Compound; Case; Functional; Remark; Result
bare AlN(10-10); "surface Al atom (bonded to 3 N, and to F of the adsorbate; 0.1 Å below the adsorbate-free surface's top heavy atom) beside intact adsorbed octafluorocyclobutane, coverage 1.08 per nm²"; HSE06 ΔSCF on r2SCAN+rVV10 geometries; "its lab check passed, but had no case like this; its calibration, in a metal, may not carry over"; Al 2p3/2 binding energy (referenced to the vacuum level of the adsorbate-free surface, calibrated to one measured line) 78.37 eV
hydroxylated monoclinic ZrO2(001), with 7.5 bridging OH per nm²; band of the O-H stretch of OH bonded to Mo and two Zr (one mode per cell) at the reacting site after the step O-H* + MoO2Cl2 → O-MoO2Cl* + HCl, 1.1 nm² cell; rev-vdW-DF2; the product may have lower forms; ⟨d⟩ of the stretching bonds 0.976 Å